Computed values

formula & system & theory & remark & result \\
\hline
gas-phase oxidative addition RhCp + NH3 → RhH(NH2)Cp & - & PBE0-D3(BJ)//ωB97X-D3(BJ) & the same calculation in ωB97M-V missed its lab check on activation energies & activation enthalpy at 298 K relative to the separated reactants on the singlet surface 17.7 kJ mol⁻¹ \\
gas-phase reaction InH3 + H2S → InH2(SH) + H2 & - & CCSD(T)//PBE0-D3(BJ) & not checked against measurements; the barrier from the reactants' complex may be much higher & single-step enthalpy of the transition state relative to separated reactants at 298 K 36.8 kJ mol⁻¹ \\
the gas-phase reaction Ge(dmamp)2 + HF → GeF(dmamp) + Hdmamp & dmamp: 1-dimethylamino-2-methyl-2-propoxo & ωB97M(2)//PBE0-D3(BJ) & not checked against measurements; the reactants first form a complex; the barrier from the reactants' complex may be much higher & single-step enthalpy of the transition state relative to separated reactants at 298 K 5.2 kJ mol⁻¹ \\
gas-phase protolytic ligand exchange between Zn(C₂H₅)₂ and CH₃CH(CH₃)OH forming Zn(CH₃CH(CH₃)O)(C₂H₅) and C₂H₆ & - & PW6B95-D3(BJ)//ωB97X-D3(BJ) & the same calculation in ωB97M-V missed its lab check on activation energies & activation enthalpy at 298 K relative to the separated reactants on the singlet surface 58.2 kJ mol⁻¹ \\